Compound, System, Method, Remark, Result
H_O (one H on an O site) in amorphous In-Ga-Zn oxide with In:Ga:Zn = 2:1:3, mean over sites, HSE06 (relaxed in HSE06), "a learned potential made the glass; not checked against measurements; leaves out levels buried in the valence band, so may be too shallow; some of its traps are shallow in r2SCAN, and may ionise in a larger cell", "filled Kohn-Sham defect level relative to the conduction band minimum, charge -1 -0.75 eV"
"V_O defect in amorphous In-Ga oxide, In/Ga = 3/1", mean over sites, HISS, "a learned potential made the glass; leaves out levels buried in the valence band, so may be too shallow; some of its traps are shallow in r2SCAN, and may ionise in a larger cell", "filled Kohn-Sham defect level relative to the conduction band minimum, charge 0 -1.45 eV"
interstitial H in amorphous Ga-Zn oxide (Ga:Zn = 5:1), mean over sites, r2SCAN, "a learned potential made the glass; not checked against measurements; leaves out levels buried in the valence band, so may be too shallow; some of its traps are shallow in r2SCAN, and may ionise in a larger cell", "filled Kohn-Sham defect level relative to the conduction band minimum (charge -1, as a hydroxyl beside two trapped electrons) -1.23 eV"
"V_O defect in amorphous In-Ga oxide, In/Ga = 1/5", mean over sites, HSE06 (relaxed in HSE06), "a learned potential made the glass; probably too shallow; leaves out levels buried in the valence band, so may be too shallow", "filled Kohn-Sham defect level relative to the conduction band minimum, charge 0 -2.06 eV"